DFT results

* Rb3Na2AuSb2 (R-3m): r2SCAN+rVV10 effective mass of holes in the a–b plane 1.1 m₀, effective mass of holes in the c direction 0.55 m₀
* Na4MnO4 (P-1): r2SCAN+U hole mass mh at 17° off the b-axis 1.3 m₀, hole effective mass at 11° from the normal to the bc plane 9.0 m₀, effective mass of holes at 18° to the c-axis 20 m₀
* Ba7Mn(BO3)6 (R-3): r2SCAN+U effective mass of holes in the a–b plane 9.2 m₀, effective mass of holes in the c direction 6.0 m₀
* Na2S·5H2O (Cmcm): r2SCAN+rVV10 hole mass along the a-axis 3.1 m₀, effective mass of holes in the c direction 5.3 m₀, hole effective mass along the b axis 26 m₀